First-principles data

| compound | symmetry | system | theory | remark | result |
|---|---|---|---|---|---|
| monoclinic HfO2 | P21/c | W on Hf's site next to a vacancy of Hf, net spin 0 μB at charge 0 and 1 μB at charge -1 | HISS | one charge is never the lowest (negative U); such values missed their lab check | vertical emission energy for radiative capture of an electron by the defect in charge state 0 1.47 eV |
| c-indium oxide | - | Mg-on-In substitution (Mg_In), on the In site with 6 O neighbours at a mean 2.19 Å, net spin 1 μB at charge 0 and 0 μB at charge -1, in a metastable form at charge -1 | HSE | the same atoms are lower as another defect; such energies were too low in their lab check | vertical emission energy for radiative capture of an electron by the defect in charge state 0 0.38 eV |
| zinc-blende silicon carbide | - | W-on-Si substitution (W_Si), net spin 0 μB at charge +2 and 1 μB at charge +1 | HISS | such values missed their lab check | vertical emission energy for radiative capture of an electron by the defect in charge state +2 1.15 eV; vertical optical ionization energy, electron to the conduction band, initial charge state +1 1.88 eV; vertical emission energy for radiative capture of a hole by the defect in charge state +1 0.87 eV; vertical optical transition energy for hole ionization at q = +2 1.61 eV |
| m-zirconia | - | Se-on-O substitution (Se_O), on the O site with 4 Zr neighbours at a mean 2.21 Å, net spin 0 μB at charge +6 and 1 μB at charge +5, in a metastable form at charge +6 | r²SCAN | it has rearranged away from the named sites; one charge is never the lowest (negative U); an unsure charge correction; such energies were too low in their lab check | vertical emission energy for radiative capture of an electron by the defect in charge state +6 1.21 eV |
| alpha-alumina | R-3c | defect pair of an O vacancy and an O vacancy (V_O–V_O), net spin 1 μB at charge +1 and 0 μB at charge 0 | r²SCAN | such energies were too low in their lab check | vertical emission energy for radiative capture of an electron by the defect in charge state +1 2.43 eV; vertical optical ionization energy, electron to the conduction band, initial charge state 0 4.75 eV; vertical emission energy for radiative capture of a hole by the defect in charge state 0 2.41 eV; vertical optical transition energy for hole ionization at q = +1 4.72 eV |
| HfZrO4 | Pc | Rh on Hf's site, net spin 2 μB at charge +1 and 1 μB at charge 0 | DD-r2SCAN | such values missed their lab check | vertical emission energy for radiative capture of an electron by the defect in charge state +1 3.88 eV; vertical optical ionization energy, electron to the conduction band, initial charge state 0 5.85 eV |
| β-silicon nitride | - | defect pair of a P-on-Si substitution and a N vacancy (P_Si–V_N), on the N site with 3 Si neighbours at a mean 1.74 Å, net spin 0 μB at charge 0 and 1 μB at charge -1 | r²SCAN | one charge is never the lowest (negative U); such energies were too low in their lab check | vertical emission energy for radiative capture of an electron by the defect in charge state 0 0.45 eV; vertical optical ionization energy, electron to the conduction band, initial charge state -1 2.53 eV; vertical emission energy for radiative capture of a hole by the defect in charge state -1 2.46 eV; vertical optical transition energy for hole ionization at q = 0 4.54 eV |
| β-Ga2O3 | C2/m | N on O's site next to a vacancy of Ga, on the Ga site with 4 O neighbours at a mean 1.84 Å and the O site with 3 Ga neighbours at a mean 1.91 Å, net spin 1 μB at charge +3 and 0 μB at charge +2, in a metastable form at charge +2 | HISS | one charge is never the lowest (negative U); the same atoms are lower as another defect; it has rearranged away from the named sites; such values missed their lab check | vertical emission energy for radiative capture of an electron by the defect in charge state +3 0.64 eV; vertical optical ionization energy, electron to the conduction band, initial charge state +2 4.85 eV |
| cubic yttrium oxide | - | Ni-on-Y substitution (Ni_Y), on the Y site with 6 O neighbours at a mean 2.28 Å, net spin 2 μB at charge -1 and 1 μB at charge -2, in a metastable form at charge -1 | r²SCAN | the host also self-traps holes; such energies were too low in their lab check | vertical emission energy for radiative capture of a hole by the defect in charge state -2 2.05 eV |
| c-silicon | - | defect pair of substitutional In and a Cr interstitial (In_Si–Cr_i), net spin 4 μB at charge +1 and 5 μB at charge 0 | HSE | such energies were too low in their lab check | vertical emission energy for radiative capture of an electron by the defect in charge state +1 0.71 eV; vertical optical ionization energy, electron to the conduction band, initial charge state 0 0.89 eV; vertical emission energy for radiative capture of a hole by the defect in charge state 0 0.25 eV; vertical optical transition energy for hole ionization at q = +1 0.43 eV |
| wurtzite GaN | P63mc | P on N's site next to interstitial H, net spin 1 μB at charge 0 and 0 μB at charge -1, in a metastable form at charge 0 | r²SCAN | one charge is never the lowest (negative U); such energies were too low in their lab check | vertical emission energy for radiative capture of an electron by the defect in charge state 0 0.38 eV; vertical optical ionization energy, electron to the conduction band, initial charge state -1 1.62 eV; vertical emission energy for radiative capture of a hole by the defect in charge state -1 0.74 eV; vertical optical transition energy for hole ionization at q = 0 1.98 eV |
| antiferrodistortive strontium titanate | - | Cd-on-Ti substitution (Cd_Ti), net spin 1 μB at charge -1 and 0 μB at charge -2 | HISS | one charge is never the lowest (negative U); depends on the cell's size; may include a distortion of the host itself; such values missed their lab check | vertical emission energy for radiative capture of an electron by the defect in charge state -1 1.52 eV; vertical optical transition energy for hole ionization at q = -1 2.54 eV |
| rutile titanium dioxide | - | Pt-on-Ti substitution (Pt_Ti), net spin 2 μB at charge +2 and 1 μB at charge +1 | r²SCAN | the spin is unsure; depends on the cell's size; such energies were too low in their lab check | vertical emission energy for radiative capture of an electron by the defect in charge state +2 1.58 eV |
| alpha-quartz SiO2 | P3221 | C on O's site next to P on Si's site, net spin 1 μB at charge 0 and 0 μB at charge -1 | HISS | such values missed their lab check | vertical emission energy for radiative capture of an electron by the defect in charge state 0 1.78 eV; vertical optical ionization energy, electron to the conduction band, initial charge state -1 4.34 eV; vertical emission energy for radiative capture of a hole by the defect in charge state -1 4.64 eV; vertical optical transition energy for hole ionization at q = 0 7.20 eV |
| ZB gallium arsenide | - | Ta interstitial (Ta_i), net spin 3 μB at charge +2 and 2 μB at charge +1 | DD-r2SCAN | such values missed their lab check | vertical emission energy for radiative capture of an electron by the defect in charge state +2 0.29 eV; vertical optical ionization energy, electron to the conduction band, initial charge state +1 0.66 eV; vertical emission energy for radiative capture of a hole by the defect in charge state +1 0.69 eV; vertical optical transition energy for hole ionization at q = +2 1.06 eV |
| cubic carbon (C) | Fd-3m | defect pair of substitutional N and a H interstitial (N_C–H_i), net spin 1 μB at charge +1 and 0 μB at charge 0 | DD-r2SCAN | such values missed their lab check | vertical emission energy for radiative capture of an electron by the defect in charge state +1 3.86 eV; vertical optical ionization energy, electron to the conduction band, initial charge state 0 5.10 eV; vertical emission energy for radiative capture of a hole by the defect in charge state 0 0.49 eV; vertical optical transition energy for hole ionization at q = +1 1.73 eV |
| wurtzite aluminum nitride | P6_3mc | defect pair of a C-on-N substitution and an Al vacancy (C_N–V_Al), net spin 1 μB at charge +3 and 0 μB at charge +2 | HSE | it has rearranged away from the named sites; the same atoms are lower as another defect; an unsure charge correction; such energies were too low in their lab check | vertical emission energy for radiative capture of an electron by the defect in charge state +3 3.45 eV; vertical optical ionization energy, electron to the conduction band, initial charge state +2 5.52 eV; vertical emission energy for radiative capture of a hole by the defect in charge state +2 0.07 eV; vertical optical transition energy for hole ionization at q = +3 2.15 eV |
| zinc-blende Si0.5Ge0.5 | - | defect pair of a Ge vacancy and a H interstitial (V_Ge–H_i), an ordered alloy, net spin 1 μB at charge 0 and 0 μB at charge -1 | HISS | the same atoms are lower as another defect; the spin is unsure; such values missed their lab check | vertical emission energy for radiative capture of an electron by the defect in charge state 0 0.20 eV; vertical optical ionization energy, electron to the conduction band, initial charge state -1 0.98 eV; vertical emission energy for radiative capture of a hole by the defect in charge state -1 0.37 eV; vertical optical transition energy for hole ionization at q = 0 1.15 eV |
| MgO | Fm-3m | Re on Mg's site, net spin 3 μB at charge +2 and 2 μB at charge +1 | HISS | such values missed their lab check | vertical emission energy for radiative capture of an electron by the defect in charge state +2 2.32 eV; vertical optical ionization energy, electron to the conduction band, initial charge state +1 4.89 eV; vertical emission energy for radiative capture of a hole by the defect in charge state +1 2.92 eV; vertical optical transition energy for hole ionization at q = +2 5.49 eV |
| rutile germanium dioxide | P4_2/mnm | Sc-on-Ge substitution (Sc_Ge), net spin 1 μB at charge 0 and 0 μB at charge -1 | DD-r2SCAN | such values missed their lab check | vertical emission energy for radiative capture of an electron by the defect in charge state 0 2.62 eV; vertical optical transition energy for hole ionization at q = 0 2.38 eV |